Calculated properties

Ga at the Al position (Ga(Al)) in intermetallic Nb2CuAl [Pmmm] (25% Ga doping, -0.5% biaxial strain in the (001) plane ({100} in the parent tetragonal cell)) was studied in PBEsol, where its lattice constant a equals 2.795 Å, its lattice constant b equals 4.000 Å, its lattice constant c equals 5.507 Å, its mean distance from the doped site to its 12 nearest neighbours equals 2.803 Å and its change in volume per atom equals 0.112 %.
A neutral Te monovacancy (V(Te)) (next to 4 Bi, 1 In and 1 Sb) in a sheet of InBi2SbTe6 (vs. pure elements, 20 atoms/cell) was studied in PBEsol (remark: doubtful: it includes the strain energy of another functional's geometry), where its formation energy equals 1.66 eV.
SnSiO4 [I4_1md] was studied in PBEsol, where its mean electronic relative permittivity equals 4.023, its long-wavelength refractive index (mean over directions) equals 2.006 and its birefringence (extraordinary less ordinary index) equals 0.081.
Within HSE06@PBE, a neutral O interstitial in ZrO2 [Pca21] (24-atom cell) is found to have a calculated widest gap near the Fermi level of 5.516 eV and a calculated gap between filled and empty levels of 5.516 eV. In experiments on ZrO2 (phase not stated), the band gap is 5.8 eV (gate oxide).